Calculated properties

* Y2Sc4AlInN8 [Fmmm]: AM05 (remark: doubtful: it includes the strain energy of another functional's geometry) mixing energy relative to YSc2AlN4 and YSc2InN4 in the Pmmm structure 0.455 meV per atom